Simulation summary

Crystal & Symmetry & Case & Method & Computed VBM–CBM gap [eV] \\
\hline
Ir$_{4}$CuAl$_{5}$ & #123 & (101) surface, 8.8 Å thick & r2SCAN & 0.0 \\
BaInP & #62 & - & HSE06 & 0.0 \\
CdHgTe2 & P3m1 & (11-20) surface, 11.5 Å film & HLE17 & 1.3 \\
W$_{5}$Ag & - & thin (010)-oriented layer, thickness ≈ 14 Å, indexed as {100} in the underlying cubic cell, Ta substituted for the outermost W & PBEsol & 0.0 \\
AgCd2GaO4 & I-42m & (100) surface, 10.2 Å film & r2SCAN & 0.6 \\
Sc3RhGa2 & P4/mmm & (110) surface, 7.0 Å film & HSE06 & 0.0 \\
In$_{4}$GaAs$_{4}$Sb & #44 & (010) surface, 8.6 Å thick & PBEsol & 0.6 \\
TaMoO$_{4}$ & #109 & (110) surface, 7.3 Å thick & MS0 & 0.0 \\
Sc$_{4}$AsTe$_{2}$Se$_{2}$ & #12 & - & HISS & 0.0 \\
Zr4RuAlC2 & P-6m2 & (11-20) surface, 8.1 Å film & r2SCAN & 0.0 \\
Co$_{2}$Sb$_{3}$ & #167 & (10-11) surface, 10.5 Å thick & HSE06 & 0.0 \\
DyTl & #221 & - & LDA & 0.0 \\
Ba$_{2}$Ag$_{2}$S$_{2}$Se & #12 & (001) surface, 11.9 Å thick & HSE06 & 2.2 \\
Ta$_{2}$Te$_{2}$Se & #12 & 2D form, 2 ML & HSE06+D3(BJ) & 0.0 \\
Ti$_{2}$RuFe$_{2}$IrGa$_{2}$ & #115 & - & r2SCAN & 0.0 \\
PdAu$_{2}$ & #166 & (10-11) surface, 8.6 Å thick & r2SCAN & 0.0 \\
MgLa$_{2}$HfO$_{6}$ & #148 & (11-20) surface, 11.4 Å thick & MS2 & 4.1 \\
BaRh$_{2}$B$_{2}$ & #139 & (101) surface, 3.7 Å thick & HSE06 & 0.0 \\
BaScSn & #129 & (100) surface, 12.4 Å thick & HSE06 & 0.0 \\
AuInSb & #156 & (11-20) surface, 8.1 Å thick & SOGGA & 0.0 \\
BaNiSn2 & R-3m & (11-20) surface, 8.7 Å film & HSE06 & 0.0 \\
As7P & P1 & - & HSE06+D3(BJ) & 0.3 \\
KNaZnO$_{2}$ & #15 & (010) surface, 9.6 Å thick & HSE06 & 2.4 \\
Mg3Y3PtPd2 & P-62m & (10-10) surface, 6.3 Å film & HSE06 & 0.0 \\